At the r2SCAN+rVV10 level, Ba$_6$I$_3$NSe$_2$ (C2/m) shows an energy of formation of -1.77 eV/atom.